NaCaBiMoO₆ in Pna2₁ by hybrid DFT (HSE06) -> calculated band gap E_g 3.85 eV
Li₂CdSe₂ in P4₂/nmc by hybrid DFT (HSE06) -> calculated band gap E_g 2.48 eV
dipotassium disilicate (K₂Si₂O₅) in P2₁/c by hybrid DFT (HSE06) -> calculated band gap E_g 6.01 eV
(AsH₃)(H₂S)₇(As₄S₄)₄ in P1 by DD-RSH-CAM with spin-orbit coupling -> calculated band gap E_g 3.50 eV
Fe3BO6 in Pnma by r2SCAN+U -> calculated band gap E_g 2.19 eV
zinc-blende aluminium antimonide by DD-r2SCANH with spin-orbit coupling -> calculated band gap E_g 1.68 eV; vs expt.: band gap 1.6 eV (zincblende, 0 K)
CaMg₁₅O₁₆ in Pmmm by hybrid DFT (HSE06) -> calculated band gap E_g 6.37 eV
ZnGa₂Cl₄ in P2₁/c by hybrid DFT (HSE06) -> calculated band gap E_g 4.51 eV
K₃Sc₇Zr₃Se₁₅ in Cm by DFT (PBEsol) -> calculated band gap E_g 0.00 eV
Ge3As2Te6 in R3m by rev-vdW-DF2 (remark: without spin-orbit coupling) -> calculated band gap E_g 0.00 eV
Ru₄TeSe₇ in Pm by hybrid DFT (HSE06) -> calculated band gap E_g 1.28 eV
Na₇EuBe₈SiO₄(AsO₄)₇ in C2 by DFT (r2SCAN) -> calculated band gap E_g 0.12 eV
Mg₃WO₆ in R3̄ by r2SCANh -> calculated band gap E_g 4.66 eV
MgS₅Cl₄ in P1 by hybrid DFT (HSE06) -> calculated band gap E_g 2.95 eV
LiAlSiO₄ in I4̄ by hybrid DFT (HSE06) -> calculated band gap E_g 7.22 eV
CrMn in Pm3̄m by DFT (r2SCAN) -> calculated band gap E_g 0.00 eV
Pr₃RhTe₄ in R3m by hybrid DFT (HSE06) (remark: 4f levels left out) -> calculated band gap E_g 0.42 eV
ZnBe₈(SeO₅)(SeO₄)₈ in P1 by hybrid DFT (HSE06) -> calculated band gap E_g 4.73 eV
LiYO2 in R-3m by GW (G0W0 from r2SCAN) -> calculated band gap E_g 5.59 eV
La₃Y₂Ga₃O₁₂ in Ia3̄d by hybrid DFT (HSE06) -> calculated band gap E_g 4.79 eV
MgZnSi2N4 in Pc by hybrid DFT (HSE06) -> calculated band gap E_g 5.02 eV
YRhO3 in Pnma by hybrid DFT (HSE06) -> calculated band gap E_g 2.63 eV
RhTaO₄ in Pnc2 by hybrid DFT (HSE06) -> calculated band gap E_g 2.63 eV
Gd₈AgGa₇O₂₄ in P1 by hybrid DFT (HSE06) -> calculated band gap E_g 1.49 eV
Li₁₁Ti₅O₁₆ in P1̄ by hybrid DFT (HSE06) -> calculated band gap E_g 0.94 eV
LaSc3Se6 in P21/m by DFT (r2SCAN) -> calculated band gap E_g 0.68 eV
BaSr₃Cu₁₂O₁₆ in Immm by hybrid DFT (HSE06) -> calculated band gap E_g 2.77 eV
Mn₃Rh₂Ir₂ in I4/mmm by DFT (r2SCAN) -> calculated band gap E_g 0.00 eV
LiUO₃Cl in Imma by r2SCAN+D4 -> calculated band gap E_g 2.11 eV
NaSbO3 in R-3c by hybrid DFT (HSE06) -> calculated band gap E_g 2.82 eV; vs expt.: NaSbO3 (ilmenite, R-3): band gap 3.6 eV
GdMgAlO₄ in Pnma by DFT (r2SCAN) -> calculated band gap E_g 3.67 eV
LiLu₂AgTe₄ in P4̄ by hybrid DFT (HSE06) -> calculated band gap E_g 1.34 eV